Calculated properties

Calculations on PrNiGe2 (praseodymium nickel germanide) (space group Cmcm, orthorhombic) with r2SCAN yield an interband part of Im ε(ω) at a photon energy of 3 eV of 13 and an interband part of Im ε(ω) at a photon energy of 5 eV of 11.

With r2SCAN, we obtain for PrTl3 (space group Pm-3m) an avg. Bader charge (Pr) of 1.36 e and an avg. Bader charge (Tl) of -0.45 e.

With r2SCAN+rVV10, we obtain for Nd(NO3)(SO4)·3H2O (space group P21/m) an avg. Bader charge (N) of 0.90 e, an avg. Bader charge (H) of 0.64 e, an avg. Bader charge (Nd) of 2.37 e, an avg. Bader charge (S) of 4.09 e and an avg. Bader charge (O) of -1.12 e.

With r2SCAN+U, we obtain for BaMo2F8 (space group Immm) an energy above the hull (EAH) of 43 meV/atom and a ρ_calc of 4.95 g/cm^3.

Calculations on C9H11NOS (space group P-1) with r2SCAN+rVV10 yield an electron effective mass at 18° from the normal to the ac plane of 3.9 m0, an electron mass 11° off the [1−11] direction of 7.9 m0 and an electron effective mass along a direction 21° from [100] of 16 m0.

Calculations on Sr2CoIr (space group R3m) with r2SCAN+rVV10 yield a C11 of 106 GPa, a C12 of 42.4 GPa, a C13 of 6.4 GPa, a C33 of 47.4 GPa, a C44 of 4.2 GPa and a C14 of 1.8 GPa.

Calculations on Sc4RhCu2Ag intermetallic (space group R-3m, rhombohedral) with r2SCAN yield a lightness in the CIE L*a*b* color space of 69, an a* value of 9, a CIELAB b* (+ yellow, − blue) of 10 and a C*_ab of 14.

With r2SCAN, we obtain for the 119Sn Mössbauer spectrum of SnMo6Se8 (space group R-3) an isomer shift (IS) at the Sn site relative to CaSnO3 or SnO2 of 3.85 mm/s, a nuclear quadrupole splitting of Sn of 0.67 mm/s, a V_zz(Sn) of -8.10 ×10²¹ V/m² and a quadrupole asymmetry parameter for tin of 0.00.